DFT results

At the SG4 level, a (10-10)-oriented surface of Mo2CoNi2Si4 (#164) (film 13.0 angstroms in thickness) shows a density of states within about 0.2 eV of the Fermi level of 0.767 states/eV per atom.